Simulation summary

Crystal	Symmetry	Theory	Remark	Largest atomic magnetic moment [μ_B]	Magnetization [T]	abs(P(E_F)) [%]	Energy change from FM to the most stable non-FM ordering [meV per magnetic atom]
Ag2CuPO4	P21	r2SCAN+rVV10	the magnetic order is undecided	0.63	0.11	81	0.0
CoNb8N9	P-6m2	r2SCAN	the magnetic order is undecided	1.85	0.00	0.00	-2.6